Compound	Symmetry	Case	Method	Computed band-gap energy [eV]
AlCu2Pt2	I4/mmm, #139	on the lattice of Co2Cu2Al	PBEsol	0.00
nickel perrhenate	P-3m1, #164	+2% biaxial strain in the (0001) plane	r2SCAN+rVV10	2.93
ordered Mg0.5Cd0.5S0.5Se0.5	Pmm2, #25	at 1 GPa	HSE06	2.69
lanthanum arsenate	I4_1/amd, #141	-	HSE03	5.71
ordered In0.5Ga0.5P0.25As0.75	Fmm2, #42	-	DD-RSH-CAM	0.85
Ta2CrMn2Co	C2/m	-	PBEsol+SOC	0.00
AgRhS2	R-3m, #166	on the lattice of AuRhS2	HISS	2.31
potassium calcium bromide	Cmcm, #63	-1.5% biaxial strain in the (001) plane	DD-r2SCANH	7.43
Ta2MoSe4Te2	P3m1	-3.6% uniaxial strain along [11-20]	HSE06	0.00
AuCZr2	R-3m, #166	-	HSE06	0.00
ilmenite-type zinc metagermanate	R-3, #148	-	evGW@r2SCAN	5.46
CaCoO6Pt	P312, #149	-	r2SCAN	0.00